Computed values

1. GeSiO4 (space group P21/c), (001) surface, 9.4 Å film: revPBE+D3(BJ) ionization potential 7.07 eV
2. GaIn2Sb2As (space group Cm), (010) slab, t_film = 9.0 Å: HSE06+D3(BJ) ionization potential 5.06 eV
3. ordered Sn0.5Ge0.5O2 (space group Cmmm), (100) slab, t_film = 9.8 Å: LDA ionization potential 8.17 eV
4. Bi2Se3, isolated sheet, +1% in-plane biaxial strain: SCAN ionization potential 6.25 eV
5. ZrHf2S3Se3 (space group Cm), isolated sheet, 2-layer: vdW-DF-C09 (remark: doubtful) ionization potential 5.72 eV
6. Ge5Si (space group P3m1), (11-20) slab, film thickness: 8.1 Å, termination: H: r2SCAN+rVV10 ionization potential 4.68 eV
7. orpiment (As2S3), isolated sheet, 2-layer: rev-vdW-DF2 ionization potential 5.92 eV
8. SnZrS4 (space group P2/m), isolated sheet, number of layers: 1: LDA ionization potential 6.69 eV